* diffusion of aluminum atoms along the Σ9 coincidence-site-lattice symmetric tilt boundary (114)[1$\bar{1}$0] in fcc copper: GGA-PBEsol (remark: the same calculation in r2SCAN missed its lab check; may depend on the cell's width) E$_m$ of the Al interstitial/interstitialcy along [22$\bar{1}$] 0.70 eV